Calculated properties

At the PBEsol ΔSCF on r2SCAN+rVV10 geometries level, a surface Zn atom (bonded to 4 O; 1.3 Å below the adsorbate-free surface's top heavy atom; one of 2 alike) beside the adsorbed product of the step O-H* + AlCl3 → O-AlCl2* + HCl on hydroxylated wurtzite ZnO(0001), with 5.6 bridging OH per nm² (coverage 0.92 per nm²) (remark: its lab check passed, but had no case like this; the slab has an unscreened polarization field; the slab's own field lowers the top's lines by roughly 0.2 eV against the substrate's; its calibration, in a metal, may not carry over; the product may have lower forms) shows a binding energy E_b of the zinc 2p3/2 level with respect to the vacuum level of the surface without adsorbates (calibrated to one measured line) of 1024.43 eV.
According to PBEsol ΔSCF on r2SCAN+rVV10 geometries, a surface Zn atom (bonded to 5 O; 1.3 Å below the adsorbate-free surface's top heavy atom) beside the adsorbed product of the step O-H* + O-GaMe2* → (O)2GaMe* + CH4 (earlier: GaMe3 binds at O-H and loses Me as CH4) on amorphous InGaZnO4 surface with OH at an areal density of 6.9 nm⁻² (adsorbate coverage of 0.86 per nm²) (remark: its lab check passed, but had no case like this; one small patch, and a learned potential made the glass; the surface is metastable, as it has a lower form; its calibration, in a metal, may not carry over; the product may have lower forms) has a binding energy E_b of the zinc 2p3/2 level with respect to the vacuum level of the surface without adsorbates (calibrated to one measured line) of 1025.92 eV.